Calculated properties

At the RPBE//rev-vdW-DF2 level, the reaction Ru(tmm)(CO)3* → Ru(CH2C(CH)CH2)(CO)3* + H* on Ru(0001) precovered with 10.1 O per nm² (1.59 nm² cell, tmm: trimethylenemethane) (remark: the reactant is unbound in this method, so this means little) shows an Ea from the adsorbed reactant of 1.17 eV.